First-principles data

We ran GFN1-xTB (tight binding) on SnSi3 [#11] and found that its mean atomic volume is 24 Å³/atom.

When AlB7N8 [#35] (-3% uniaxial strain parallel to [001]) is calculated with HSE06@PBE, the computed direct gap E_g,dir is 5.454 eV.

We ran MACE-MPA-0 (machine-learned potential) on Fe2Ni2N [P4/mmm] and found that its bulk modulus B is 146 GPa.

When rock-salt LaS [Fm-3m] (at 1 GPa) is calculated with WC, the near-Fermi-level density of states (DOS, window half-width ≈ 0.2 eV) is 0.542 states/eV per atom and the ⟨v_F⟩ is 7.264 10⁵ m/s.

When KBiTi2O6 [#123] is calculated with GGA-PBEsol (remark: doubtful), the electron band mass is 0.69 m₀.

When NbS2 (niobium disulfide) [#164] is calculated with rev-vdW-DF2, the near-Fermi-level density of states (DOS, window half-width ≈ 0.2 eV) is 0.544 states/eV per atom and the ⟨v_F⟩ is 4.833 10⁵ m/s.

When Si5Ge3 [#215] ((111) biaxial strain, ε = +1.2%) is calculated with GGA-PBE, the electron band mass is 0.33 m₀.

We ran BLYP on GeSiN2O [#9] and found that its electron band mass is 0.51 m₀.

We ran rVV10 on ZrSnTe4 [#164] ((0001) biaxial strain, ε_∥ = +1%, ε_⊥ = 0) and found that its near-Fermi-level density of states (DOS, window half-width ≈ 0.2 eV) is 0.394 states/eV per atom.

When CdZnC4N4S4 [I-4] (+2.4% uniaxial strain along [001], other dimensions held) is calculated with GGA-PBE (remark: doubtful), the electron band mass is 6.22 m₀.

We ran GGA-PBEsol on SrSnO2 [#11] and found that its unit-cell edge length a is 5.454 Å, its cell length b is 4.312 Å, its unit-cell parameter c is 7.301 Å, its density is 4.870 g cm⁻³, its average nearest-neighbor distance ⟨d_NN⟩ is 2.148 Å and its lattice parameter β (conventional cell) is 108.8 degrees.

When Mo4SSe7 [Pm] (+2% uniaxial strain along [100]) is calculated with CHGNet 0.3.0+D3(BJ) (machine-learned potential), the energy relative to the unstrained structure is 2.918 meV per atom and the longitudinal stress in uniaxial tension (+) or compression (−) is 2.314 GPa.

We ran MACE-MPA-0 (machine-learned potential) on Al2AsSb [#115] ((001) biaxial strain, ε = -2%) and found that its energy relative to the unstrained structure is 5.111 meV per atom and its average in-plane stress (σ_xx + σ_yy)/2 (tensile > 0) is -1.570 GPa.

We ran GGA-PBE on CdHgBeTe3 [#156] and found that its electron band mass is 0.05 m₀.

When CsLiCrO4 [F-43m] (+3% biaxial strain in the (111) plane) is calculated with AM05, the wavenumber of the lowest-lying optical phonon at the Brillouin zone centre (negative if imaginary) is -37.38 cm⁻¹.

When WMo [#67] is calculated with SCAN, the near-Fermi-level density of states (DOS, window half-width ≈ 0.2 eV) is 0.488 states/eV per atom and the ⟨v_F⟩ is 7.950 10⁵ m/s.